{"formula": "H-covered Si(001)-2×1, strained by −1.5% in its plane", "case": "neutral Bi atom on Si's site, A = 2.29 nm² per surface cell", "xc": "r²SCAN+rVV10", "average Bi bond length to host neighbours, layer 9 [Å]": 2.61, "mean bond length of Bi to its host neighbors in the outermost layer, with that site's H taken off [Å]": 2.70}